DFT results

- Fe₉F₃₁ (space group P1), transition: Curie: HSE06 fit to orders mean-field Curie temperature from HSE06 energy mapping 561 K, θ_CW (HSE06, fit to magnetic configurations) -514 K, width of the magnon spectrum from mapping HSE06 energies of magnetic orders onto a spin model 62 meV, spin-wave stiffness D from HSE06 energy mapping 961 meV Å²
- LiCuO₂ (space group Fd3̄m), transition: Curie: HSE06 fit to orders mean-field Curie temperature from HSE06 energy mapping 508 K, θ_CW (HSE06, fit to magnetic configurations) 508 K, width of the magnon spectrum from mapping HSE06 energies of magnetic orders onto a spin model 201 meV, spin-wave stiffness D from HSE06 energy mapping 103 meV Å²
- Fe₃O₄ (space group I4₁/amd), transition: Curie: HSE06 fit to orders mean-field Curie temperature from HSE06 energy mapping 456 K, θ_CW (HSE06, fit to magnetic configurations) -356 K, width of the magnon spectrum from mapping HSE06 energies of magnetic orders onto a spin model 75 meV, spin-wave stiffness D from HSE06 energy mapping 197 meV Å²
- NiRuTaO₆ (space group Cmmm), transition: Curie: HSE06 fit to orders mean-field Curie temperature from HSE06 energy mapping 288 K, θ_CW (HSE06, fit to magnetic configurations) -396 K, width of the magnon spectrum from mapping HSE06 energies of magnetic orders onto a spin model 126 meV, spin-wave stiffness D from HSE06 energy mapping 364 meV Å²
- BiZnFe₁₁O₁₉ (space group P6₃mc), transition: Curie: HSE06 fit to orders mean-field Curie temperature from HSE06 energy mapping 782 K, θ_CW (HSE06, fit to magnetic configurations) -675 K, width of the magnon spectrum from mapping HSE06 energies of magnetic orders onto a spin model 139 meV, spin-wave stiffness D from HSE06 energy mapping 99 meV Å²
- MnFe₂O₄ (space group Imma), transition: Curie: HSE06 fit to orders mean-field Curie temperature from HSE06 energy mapping 1017 K, θ_CW (HSE06, fit to magnetic configurations) -1264 K, width of the magnon spectrum from mapping HSE06 energies of magnetic orders onto a spin model 163 meV, spin-wave stiffness D from HSE06 energy mapping 601 meV Å²; vs measured: MnFe2O4 (spinel, Fd-3m): Curie-Weiss temperature 580 K (polycrystal, magnetic susceptibility)
- FeVO₃ (space group R3̄), transition: Curie: HSE06 fit to orders mean-field Curie temperature from HSE06 energy mapping 631 K, θ_CW (HSE06, fit to magnetic configurations) -403 K, width of the magnon spectrum from mapping HSE06 energies of magnetic orders onto a spin model 159 meV, spin-wave stiffness D from HSE06 energy mapping 352 meV Å²
- CaMnFe₄O₈ (space group F4̄3m), transition: Curie: HSE06 fit to orders mean-field Curie temperature from HSE06 energy mapping 388 K, θ_CW (HSE06, fit to magnetic configurations) -313 K, width of the magnon spectrum from mapping HSE06 energies of magnetic orders onto a spin model 77 meV, spin-wave stiffness D from HSE06 energy mapping 90 meV Å²